Relaxed structures from a DFT study of SiFI3 adsorbed on Si-terminated HfSi(210) (axes b < c < a)

They can include metastable forms and reference structures, such as a clean host or a free molecule. Learned potentials proposed many of the starting structures, and made any amorphous part.

A slab (FHf24I3Si25), relaxed in rev-vdW-DF2 with the first 20 atoms held:
53
Lattice="11.48 0 0 -4.7718 9.3161 0 0 0 22.5" pbc="T T F"
Si 0.788 1.233 6
Si 4.815 4.577 6
Si -1.598 5.891 6
Si 2.429 9.235 6
Hf 9.566 1.217 6.156
Hf 3.223 2.393 6.156
Hf 7.18 5.875 6.156
Hf 0.837 7.051 6.156
Hf 6.514 2.595 6.669
Hf 0.172 3.771 6.669
Hf 4.129 7.253 6.669
Hf -2.214 8.428 6.669
Si 4.923 0.411 6.825
Si 8.95 3.754 6.825
Si 2.537 5.069 6.825
Si 6.564 8.412 6.825
Si 2.329 3.303 8.543
Si 7.395 4.618 8.543
Si -0.057 7.961 8.543
Si 5.009 9.276 8.543
Hf 4.692 4.633 8.725
Hf 2.308 9.268 8.749
Hf 0.733 1.123 8.764
Hf -1.648 5.771 8.76
Hf 4.023 1.331 9.204
Hf 9.186 2.487 9.235
Hf 1.646 6.005 9.244
Si 6.461 2.52 9.324
Hf 6.791 7.15 9.263
Si 0.071 3.783 9.401
Si 4.082 7.183 9.4
Si -2.314 8.427 9.367
Si 4.918 3.274 11.13
Hf 2.241 3.357 11.182
Hf 7.342 4.518 11.217
Hf -0.116 8.014 11.17
Hf 4.991 9.22 11.189
Si -2.532 6.765 11.26
Si -0.148 2.112 11.354
Si 2.589 7.981 11.37
Hf 6.747 1.249 11.614
Hf 1.631 0.16 11.698
Hf 4.385 5.859 11.73
Hf -0.834 4.796 11.794
Si 4.053 1.239 12.019
Si 9.039 2.522 12.025
Si 1.62 5.871 12.06
Si 6.679 7.297 12.096
I 5.875 4.49 13.993
Si 7.556 6.894 14.412
I 1.847 0.089 14.615
I -1.563 5.5 14.604
F 6.924 6.927 15.909

A slab (FHf24I3Si25), relaxed in rev-vdW-DF2 with the first 20 atoms held:
53
Lattice="11.48 0 0 -4.7718 9.3161 0 0 0 22.5" pbc="T T F"
Si 0.788 1.233 6
Si 4.815 4.577 6
Si -1.598 5.891 6
Si 2.429 9.235 6
Hf 9.566 1.217 6.156
Hf 3.223 2.393 6.156
Hf 7.18 5.875 6.156
Hf 0.837 7.051 6.156
Hf 6.514 2.595 6.669
Hf 0.172 3.771 6.669
Hf 4.129 7.253 6.669
Hf -2.214 8.428 6.669
Si 4.923 0.411 6.825
Si 8.95 3.754 6.825
Si 2.537 5.069 6.825
Si 6.564 8.412 6.825
Si 2.329 3.303 8.543
Si 7.395 4.618 8.543
Si -0.057 7.961 8.543
Si 5.009 9.276 8.543
Hf 4.696 4.615 8.741
Hf 2.309 9.279 8.734
Hf 0.73 1.117 8.761
Hf -1.644 5.781 8.755
Hf 4.026 1.345 9.227
Hf 9.184 2.482 9.236
Hf 1.643 5.994 9.216
Hf 6.795 7.144 9.249
Si 0.075 3.769 9.344
Si 6.469 2.524 9.387
Si 4.077 7.18 9.384
Si -2.32 8.44 9.393
Hf 2.254 3.363 11.179
Hf 7.373 4.571 11.171
Si 2.547 7.94 11.215
Hf -0.134 8.02 11.168
Hf 4.95 9.216 11.232
Si 4.979 3.319 11.297
Si -2.52 6.768 11.317
Si -0.139 2.103 11.367
Hf -0.784 4.791 11.609
Hf 1.615 0.131 11.795
Hf 6.792 1.226 11.75
Hf 4.331 5.867 11.791
Si 9.072 2.693 11.945
Si 4.056 1.24 12.031
Si 1.569 5.897 12.021
Si 6.642 7.231 12.042
I 8.426 0.294 14.039
Si 6.862 7.08 14.517
I 1.748 0.201 14.641
I 4.325 5.404 14.576
F 8.031 5.966 14.784

A slab (FHf24I3Si25), relaxed in rev-vdW-DF2 with the first 20 atoms held:
53
Lattice="11.48 0 0 -4.7718 9.3161 0 0 0 22.5" pbc="T T F"
Si 0.788 1.233 6
Si 4.815 4.577 6
Si -1.598 5.891 6
Si 2.429 9.235 6
Hf 9.566 1.217 6.156
Hf 3.223 2.393 6.156
Hf 7.18 5.875 6.156
Hf 0.837 7.051 6.156
Hf 6.514 2.595 6.669
Hf 0.172 3.771 6.669
Hf 4.129 7.253 6.669
Hf -2.214 8.428 6.669
Si 4.923 0.411 6.825
Si 8.95 3.754 6.825
Si 2.537 5.069 6.825
Si 6.564 8.412 6.825
Si 2.329 3.303 8.543
Si 7.395 4.618 8.543
Si -0.057 7.961 8.543
Si 5.009 9.276 8.543
Hf -1.643 5.774 8.748
Hf 2.311 9.28 8.739
Hf 0.74 1.12 8.76
Hf 4.692 4.609 8.751
Hf 4.033 1.35 9.23
Hf 9.186 2.485 9.243
Hf 1.644 6.008 9.217
Hf 6.801 7.138 9.242
Si -2.308 8.43 9.342
Si 6.466 2.523 9.408
Si 0.077 3.782 9.395
Si 4.081 7.179 9.381
Hf 2.257 3.371 11.179
Hf 7.399 4.541 11.193
Hf -0.132 8.035 11.162
Si 2.592 7.987 11.25
Hf 5.02 9.206 11.178
Si -2.513 6.756 11.313
Si -0.13 2.099 11.351
Si 4.973 3.332 11.352
Hf 1.6 0.106 11.62
Hf 6.747 1.201 11.801
Hf -0.804 4.76 11.794
Hf 4.383 5.906 11.764
Si 3.956 1.246 12.023
Si 9.06 2.522 12.029
Si 1.611 5.935 12.044
Si 6.712 7.219 12.031
I 6.768 0.304 14.564
I -0.826 4.986 14.624
I 4.335 5.928 14.661
Si 1.655 6.734 14.709
F 1.559 6.783 16.333

A slab (FHf24I3Si25), relaxed in rev-vdW-DF2 with the first 20 atoms held:
53
Lattice="11.48 0 0 -4.7718 9.3161 0 0 0 22.5" pbc="T T F"
Si 0.788 1.233 6
Si 4.815 4.577 6
Si -1.598 5.891 6
Si 2.429 9.235 6
Hf 9.566 1.217 6.156
Hf 3.223 2.393 6.156
Hf 7.18 5.875 6.156
Hf 0.837 7.051 6.156
Hf 6.514 2.595 6.669
Hf 0.172 3.771 6.669
Hf 4.129 7.253 6.669
Hf -2.214 8.428 6.669
Si 4.923 0.411 6.825
Si 8.95 3.754 6.825
Si 2.537 5.069 6.825
Si 6.564 8.412 6.825
Si 2.329 3.303 8.543
Si 7.395 4.618 8.543
Si -0.057 7.961 8.543
Si 5.009 9.276 8.543
Hf 0.742 1.116 8.748
Hf 4.697 4.622 8.739
Hf -1.646 5.778 8.76
Hf 2.306 9.267 8.751
Hf 4.03 1.35 9.218
Hf 9.187 2.48 9.242
Hf 1.647 6.008 9.23
Hf 6.8 7.143 9.243
Si 0.078 3.772 9.342
Si 6.467 2.521 9.381
Si 4.08 7.181 9.408
Si -2.309 8.44 9.395
Si 4.978 3.328 11.25
Hf 2.254 3.377 11.162
Hf 7.405 4.548 11.178
Hf -0.129 8.03 11.179
Hf 5.013 9.199 11.193
Si -0.127 2.098 11.313
Si -2.516 6.757 11.351
Si 2.587 7.99 11.352
Hf -0.786 4.764 11.619
Hf 1.582 0.102 11.792
Hf 6.77 1.248 11.762
Hf 4.361 5.858 11.8
Si 3.998 1.277 12.049
Si 9.098 2.561 12.031
Si 1.57 5.904 12.022
Si 6.674 7.18 12.03
I 1.564 0.334 14.624
I 4.37 4.946 14.561
I 6.725 1.269 14.66
Si 4.046 2.064 14.7
F 3.95 2.109 16.324

A slab (FHf24I3Si25), relaxed in rev-vdW-DF2 with the first 20 atoms held:
53
Lattice="11.48 0 0 -4.7718 9.3161 0 0 0 22.5" pbc="T T F"
Si 0.788 1.233 6
Si 4.815 4.577 6
Si -1.598 5.891 6
Si 2.429 9.235 6
Hf 9.566 1.217 6.156
Hf 3.223 2.393 6.156
Hf 7.18 5.875 6.156
Hf 0.837 7.051 6.156
Hf 6.514 2.595 6.669
Hf 0.172 3.771 6.669
Hf 4.129 7.253 6.669
Hf -2.214 8.428 6.669
Si 4.923 0.411 6.825
Si 8.95 3.754 6.825
Si 2.537 5.069 6.825
Si 6.564 8.412 6.825
Si 2.329 3.303 8.543
Si 7.395 4.618 8.543
Si -0.057 7.961 8.543
Si 5.009 9.276 8.543
Hf 0.742 1.115 8.737
Hf -1.645 5.773 8.737
Hf 2.3 9.271 8.749
Hf 4.69 4.61 8.756
Hf 4.037 1.342 9.248
Hf 9.178 2.475 9.197
Hf 1.641 6 9.246
Hf 6.792 7.136 9.184
Si 6.458 2.519 9.394
Si 0.064 3.784 9.364
Si 4.064 7.181 9.353
Si -2.321 8.447 9.37
Si -0.13 2.127 11.205
Hf 2.262 3.368 11.186
Hf 7.418 4.523 11.241
Si -2.523 6.803 11.208
Hf -0.13 8.023 11.184
Hf 5.031 9.162 11.213
Si 2.58 7.982 11.346
Si 4.969 3.317 11.365
Hf 4.327 5.88 11.616
Hf 1.52 0.093 11.718
Hf 6.709 1.217 11.748
Hf -0.837 4.788 11.686
Si 6.666 7.098 11.896
Si 9.091 2.454 11.96
Si 3.929 1.203 12.064
Si 1.582 5.867 12.07
I 11.136 0.103 14.148
I 8.809 5.079 14.14
Si 9.315 2.312 14.466
I 6.893 1.183 14.673
F 9.749 2.52 16.024
